DFT results

rhombohedral Cl1 Li1 P1 Y1 (R3m, no. 160) by PBE+D3(BJ) → theoretical Eg 1.89 eV
monoclinic Cd1 S6 Sn5 (Pm, no. 6), +1.5% isotropic strain within the (010) plane by optB88-vdW → theoretical Eg 0.58 eV
monoclinic ordered Ge1.5Si1.5N4 (C2, no. 5), uniaxial strain ε = -2.4% along [001] by HSE06@PBE → theoretical Eg 4.66 eV
wurtzite CdSe (P6_3mc, no. 186), lattice parameters set to CdS values by HSE06@PBE → theoretical Eg 1.65 eV [experiment: unstrained CdSe (hexagonal, P63mc): band gap 1.74 eV]
Ga5AlP6 (Cm), -2% biaxial strain in the (001) plane by PBE0@PBE → theoretical Eg 2.69 eV
KLaTi2O6 (Amm2) by mBJ → theoretical Eg 3.02 eV
tetragonal Al2 Hf1 Mg1 O6 (I-42m, no. 121) by WC → theoretical Eg 2.97 eV
α-CsCl, (001) plane strained biaxially by +1.5%, remaining dimensions unchanged by LDA → theoretical Eg 4.98 eV [experiment: unstrained CsCl (Pm-3m): band gap 8.3 eV]
orthorhombic NiGe, [100], [010] shear strain component = +1.5% by PBEsol → theoretical Eg 0.00 eV
orthorhombic Ag8 Rb2 Se3 Te3 (Pmm2, no. 25) by PBEsol → theoretical Eg 0.00 eV
monoclinic Co3 Ge1 Nb3 Si2 Sn1 (Pm, no. 6) by PBEsol → theoretical Eg 0.00 eV
In3Al3P2Sb4 (P3m1) by r²SCAN → theoretical Eg 0.00 eV